When the (11-20) surface plane of Ti₄SiC₂S (P-6m2, No. 187) (t_film = 4.6 Å) is calculated with HSEsol, the density of states within about 0.2 eV of the Fermi level is 0.233 states/eV per atom.
We ran r2SCAN meta-GGA on the (001) surface plane of TiAgIn (C2/m, No. 12) (t_film = 9.6 Å) (remark: doubtful: a label or description may not fit the structure that was computed) and found that its density of states within about 0.2 eV of the Fermi level is 0.589 states/eV per atom, its spin polarisation near the Fermi level is 14.13 % and its largest spin moment on one atom is 1.351 μB.